Calculated properties

Formula  Case  Functional  Remark  Fermi level, counted upwards from the conduction band minimum, at which the ion takes two electrons and parts into a neutral O vacancy and a distant ion (charge +1) [eV]
low-density amorphous InGaZnO4 (5.53 g/cm³) with one O atom replaced by Cl  at an O site originally bonded to Ga at 1.81 Å, Ga at 1.90 Å, In at 2.14 Å  DD-PBE0  a learned potential made the glass; not checked against measurements; one site in one model  -0.22